Calculated properties

Task: estimate the HSE result for the (110) facet of monocalcium dialuminate (C2/c) (O termination above Al, half a layer of O and Al, from the bulk band edges).
Answer: ionization energy 9.66 eV

Task: estimate the r2SCAN with HSE06 band edges result for the hydrogen interstitial (Hᵢ) in chalcopyrite silver aluminum diselenide (in the growth environment that most promotes this defect) (remark: further charges may be stable).
Answer: formation energy with Fermi level at valence band top (charge +1) 0.57 eV and formation energy with Fermi level at valence band top (charge -1) 3.38 eV

Task: estimate the HSE result for B on C's site next to a vacancy of Si in 3C-SiC (F-43m) (remark: B_C–v_Si(+1) can rearrange into a lower defect; v_Si can rearrange into a lower defect).
Answer: binding energy (positive if they attract) (B_C(+1) + v_Si(0) → B_C–v_Si(+1)) 1.87 eV

Task: estimate the r2SCAN+U result for the (010) facet of cobalt niobium oxide CoNbO₄ (C2/m) (CoNbO₄ termination above CoNbO₄).
Answer: calculated gap at face 1.33 eV

Q: What does r2SCAN+rVV10 give for PbInBr2Cl (Cmcm)?
A: The volume is 32.4 Å³ per atom.

Q: What does r2SCAN with HSE06 band edges give for a vacancy on the silver sublattice (V_{Ag}) in GaAg₂BO₄ (I4̄) (2c site (0, 0.5, 0.25))?
A: The transition level above valence band (0/-1) is 1.07 eV and the transition level below conduction band (0/-1) is 1.00 eV.

Q: What does r²SCAN give for the (101̄0) facet of hexagonal Laves phase Fe₂Ti (Ti₂Fe termination above 2 Fe)?
A: The surface energy is 2.52 J/m².

Q: What does r2SCAN+rVV10 with HSE06 band edges give for a lithium-for-cadmium substitution (Li_{Cd}) in ordered CdTe₀.₇₅Se₀.₂₅ (P4̄3m) (in the growth environment that most promotes this defect)?
A: The formation energy with Fermi level at valence band top (charge 0) is 1.07 eV and the formation energy with Fermi level at valence band top (charge -1) is 1.14 eV.

Q: What does HSE give for the (001) facet of lanthanum yttrium oxide La₁₁Y₅O₂₄ (C2) (LaO₂ termination above LaYO₂, LaO₂, LaO₂, Y₂O₂, LaO₂, LaO₂ and La₂O, from the bulk band edges)?
A: The electron affinity is 0.26 eV.

Task: estimate the r2SCAN+U result for BaCdCoF6 (P-31c).
Answer: site moments (Co) 2.65 μB

Task: estimate the r²SCAN result for the (001) surface of VP2 (C2/m) (ending in P over V).
Answer: tensile surface stress averaged over directions 4.4 N/m

Q: What does r2SCAN with HSE06 band edges give for Sr₃CoC₃N₃ (P6₃/m)?
A: The p type limit above valence band is 0.37 eV and the n type limit below conduction band is -0.10 eV.

Task: estimate the HSE result for a nitrogen-for-oxygen substitution (N_{O}) in bismuth tetratitanate (C2/c) (site (0.18, 0.26, 0.72), multiplicity 8, Wyckoff letter f).
Answer: transition level above valence band (+3/+2) 1.41 eV and transition level below conduction band (+3/+2) 2.18 eV

Task: estimate the r2SCAN+rVV10 with HSE06 band edges result for F on S's site in YGaS3 (Ama2) (site 4b at 0.25 0.39 0.71).
Answer: emission width at 300 K (hole capture at charge 0) 0.54 eV

Q: What does r2SCAN+rVV10 with HSE06 band edges give for interstitial H in ZrSe3 (P21/m) (in the growth that favours it most) (remark: further charges may be stable)?
A: The formation energy with Fermi level at valence band top (charge +1) is 1.15 eV, the formation energy with Fermi level at valence band top (charge 0) is 2.09 eV and the formation energy with Fermi level at valence band top (charge -1) is 2.96 eV.

Task: estimate the r2SCAN+rVV10 result for AgZnBi intermetallic (C2/m).
Answer: nearest neighbours (Zn–Zn) 2.66 Å, nearest neighbours (Ag–Zn) 2.69 Å and nearest neighbours (Zn–Bi) 2.88 Å

Task: estimate the r2SCAN+rVV10 result for UHfSe4 (C2/m).
Answer: layer net moment 2 μB per formula unit, layer thickness between outermost nuclei 3.11 Å, layer strain when freed 0.0 %, layer spacing in the crystal 6.18 Å and shortest contact between layers 3.77 Å

Task: estimate the r²SCAN result for the (101̄0) facet of scandium gold germanide ScAuGe (P6₃mc) (AuGe termination above 2 Sc).
Answer: surface energy 1.56 J/m²

Task: estimate the r2SCAN+rVV10 with HSE06 band edges result for a vacancy on the carbon sublattice (V_{C}) in anhydrous calcium tartrate (C2/c) (8f position, fractional coordinates 0.17, 0.19, 0.78, with the compound's decomposition products as reservoirs) (remark: further charges may be stable).
Answer: formation energy with Fermi level at valence band top (charge +2) -2.45 eV, formation energy with Fermi level at valence band top (charge +1) -0.23 eV and formation energy with Fermi level at valence band top (charge 0) 0.43 eV

Task: estimate the r2SCAN+rVV10 with HSE06 band edges result for Bi vacancy in BiSb7Te12 (C2/m).
Answer: transition level above valence band (0/-1) 0.00 eV, transition level below conduction band (0/-1) 0.48 eV, transition level above valence band (-1/-2) 0.00 eV, transition level below conduction band (-1/-2) 0.48 eV, transition level above valence band (-2/-3) 0.01 eV and transition level below conduction band (-2/-3) 0.47 eV

Task: estimate the r2SCAN with HSE06 band edges result for a germanium-for-arsenic substitution (Ge_{As}) in iridium triarsenide (Im3̄) (in the growth environment that most promotes this defect) (remark: Its formation energy is below zero at every Fermi level, so either the crystal takes up this defect in bulk, or a competing phase that would limit it isn't listed).
Answer: formation energy with Fermi level at valence band top (charge 0) -0.22 eV and formation energy with Fermi level at valence band top (charge -1) -0.21 eV

Task: estimate the r2SCAN with HSE06 band edges result for CuY₃GeS₇ (P6₃).
Answer: p type limit above valence band 0.18 eV and n type limit below conduction band 0.87 eV

Task: estimate the HSE result for an oxygen self-interstitial (Oᵢ) in Zn₄O₉As₂ (P2₁/c).
Answer: transition level above valence band (+1/0) 1.03 eV, transition level below conduction band (+1/0) 2.77 eV, transition level above valence band (0/-2) 2.23 eV and transition level below conduction band (0/-2) 1.57 eV

Task: estimate the r2SCAN+U result for a neutral O vacancy in BaSrFe4O8 (P-31m) (site 2c at 1/3 2/3 0, O-rich).
Answer: formation energy 3.22 eV

Q: What does HSE give for N on O's site next to interstitial Zn in wurtzite ZnO (P63mc) (remark: the host may rearrange around N_O(+3))?
A: The binding energy (positive if they attract) (Fermi level at the valence band's top) is -1.14 eV.

Q: What does r2SCAN with HSE06 band edges give for a magnesium-for-sodium substitution (Mg_{Na}) in β-sodium tetrahydridoborate (P4₂/nmc) (μi fixed by the host's decomposition phases) (remark: further charges may be stable)?
A: The formation energy with Fermi level in mid gap is 0.72 eV.

Task: estimate the HSE result for the (101) facet of Ba₄P₂O (I4/mmm) (half a layer of BaO termination above Ba, from the bulk band edges).
Answer: electron affinity 1.05 eV

Task: estimate the HSE result for the (110) facet of pentafluorophosphorane (I4/m) (F termination above F and PF, from the bulk band edges).
Answer: electron affinity 2.83 eV

Task: estimate the r²SCAN result for a neutral vacancy on the indium sublattice (V_{In}) in ordered In₀.₅Ga₀.₅N (I4̄2d) (under indium-rich conditions).
Answer: unrelaxed formation energy 6.56 eV and change of net moment 3 μB

Task: estimate the r2SCAN with HSE06 band edges result for a potassium-for-barium substitution (K_{Ba}) in ScBa₂O₃F (I4mm) (on the 2a site, fractional coordinates 0, 0, 0) (remark: further charges may be stable).
Answer: zero phonon line (electron capture at charge 0) 4.37 eV, relaxation energy (electron capture at charge 0) 0.84 eV, mean phonon energy (electron capture at charge 0) 54 meV, lower bound on the Huang Rhys factor (electron capture at charge 0) 15.5, classical barrier to nonradiative capture (electron capture at charge 0) 3.71 eV and emission peak if radiative (electron capture at charge 0) 3.53 eV

Task: estimate the r2SCAN with HSE06 band edges result for interstitial H in IrPS (P213).
Answer: transition level above valence band (+1/-1) 1.85 eV and transition level below conduction band (+1/-1) 0.86 eV

Q: What does DD-RSH-CAM give for a chlorine-for-oxygen substitution (Cl_{O}) in barium niobium oxide BaNb₂O₄ (Pbcm) (4d position, fractional coordinates 0.48, 0.65, 0.25)?
A: The transition level above valence band (+1/0) is 0.70 eV, the transition level below conduction band (+1/0) is 0.86 eV, the transition level above valence band (0/-1) is 0.79 eV and the transition level below conduction band (0/-1) is 0.77 eV.